Computed values

1. CH₄LiN₃ (lithium guanidinate) (#14), T = 300 K: r2SCAN+rVV10 phonon frequency at which cumulative κ_lat reaches 50% of the total 81 cm^-1
2. skutterudite iridium triantimonide, T = 300 K: r2SCAN phonon frequency at which cumulative κ_lat reaches 50% of the total 42 cm^-1, phonon frequency at which cumulative κ_lat reaches 90% of the total 111 cm^-1
3. Cs₂PtTeO₆ (#164), T = 300 K: r2SCAN phonon frequency at which cumulative κ_lat reaches 50% of the total 184 cm^-1, phonon frequency at which cumulative κ_lat reaches 90% of the total 329 cm^-1
4. AgP2O6 (Cmcm), at 600 K: r2SCAN phonon frequency at which cumulative κ_lat reaches 50% of the total 126 cm^-1, phonon frequency at which cumulative κ_lat reaches 90% of the total 541 cm^-1
5. K₂ScSi₄O₁₀F (#87), T = 300 K: r2SCAN phonon frequency at which cumulative κ_lat reaches 50% of the total 98 cm^-1
6. La2MgMnO6 (R-3), at 600 K: r2SCAN+U phonon frequency at which cumulative κ_lat reaches 50% of the total 107 cm^-1, phonon frequency at which cumulative κ_lat reaches 90% of the total 440 cm^-1
7. CaMnTi(PO₄)₃ (#9), T = 300 K: r2SCAN+U phonon frequency at which cumulative κ_lat reaches 50% of the total 73 cm^-1, phonon frequency at which cumulative κ_lat reaches 90% of the total 294 cm^-1
8. CaCu₃Ti₄O₁₂ (calcium copper titanium oxide) (#204), T = 300 K: r2SCAN phonon frequency at which cumulative κ_lat reaches 50% of the total 101 cm^-1, phonon frequency at which cumulative κ_lat reaches 90% of the total 264 cm^-1
9. RbCr(SO₄)₂ (#147), T = 600 K: r2SCAN+U phonon frequency at which cumulative κ_lat reaches 50% of the total 93 cm^-1, phonon frequency at which cumulative κ_lat reaches 90% of the total 1108 cm^-1
10. LaTa₃O₉ (#62), T = 300 K: r2SCAN phonon frequency at which cumulative κ_lat reaches 50% of the total 82 cm^-1, phonon frequency at which cumulative κ_lat reaches 90% of the total 343 cm^-1
11. Ba2(C3O3N3)(OCN) (P-1), at 300 K: r2SCAN phonon frequency at which cumulative κ_lat reaches 90% of the total 112 cm^-1
12. Ce3Au3Bi4 (I-43d), at 600 K: r2SCAN+rVV10 phonon frequency at which cumulative κ_lat reaches 50% of the total 22 cm^-1, phonon frequency at which cumulative κ_lat reaches 90% of the total 45 cm^-1
13. RbCr₃O₈ (#12), T = 300 K: r2SCAN+U phonon frequency at which cumulative κ_lat reaches 50% of the total 106 cm^-1, phonon frequency at which cumulative κ_lat reaches 90% of the total 364 cm^-1
14. Ca3Cr2Si3O12 (Ia-3d), at 300 K: r2SCAN+U phonon frequency at which cumulative κ_lat reaches 50% of the total 71 cm^-1, phonon frequency at which cumulative κ_lat reaches 90% of the total 206 cm^-1
15. V₂O₅ (divanadium pentoxide) (#9), T = 300 K: r2SCAN phonon frequency at which cumulative κ_lat reaches 50% of the total 57 cm^-1, phonon frequency at which cumulative κ_lat reaches 90% of the total 278 cm^-1
16. SnSbO4 (Cmmm), at 300 K: r2SCAN phonon frequency at which cumulative κ_lat reaches 50% of the total 78 cm^-1, phonon frequency at which cumulative κ_lat reaches 90% of the total 313 cm^-1